We ran LDA on tetragonal ordered HfSn0.5Si0.5O4 (I-4m2) (+2% isotropic strain within the (100) plane) and found that its CBM effective mass is 0.56 mₑ.
We ran r²SCAN+rVV10 on trigonal Mo2ReS6 (P3m1) (at p = 1.5 GPa) (remark: doubtful) and found that its maximum site-projected spin moment is 0.775 Bohr magnetons.
We ran GGA-PBE on monoclinic hafnium oxide (P21/c) and found that its hole eff. mass (directional harmonic avg.) is 2.456 mₑ.
When SrPbAsBr (Pmm2) is calculated with PBE+D3(BJ), the lowest zone-center optical phonon frequency (negative if imaginary) is -30.84 cm^-1.
We ran GGA-PBE on orthorhombic Co3NiSi8 (Pmmm) (+4.5% uniaxial deformation along [100], cell otherwise fixed) and found that its mean nearest-neighbour (NN) spacing is 2.332 Å, its minimum distance from Ni to its nearest neighbors is 2.375 Å and its longest Ni bond length in the first coordination shell is 2.386 Å.
When Ni3Ag2Cu (P3m1) is calculated with GGA-PBE, the magnetic moment per atom is 0.27 μ_B/atom.
When cubic lanthanum arsenide (F-43m) (at p = 1 GPa) is calculated with r²SCAN (remark: doubtful: it includes the strain energy of another functional's geometry), the H − H_B1 is 563.9 meV per atom.
When CsAsF6 (R-3) is calculated with r²SCAN, the CBM effective mass is 0.92 mₑ.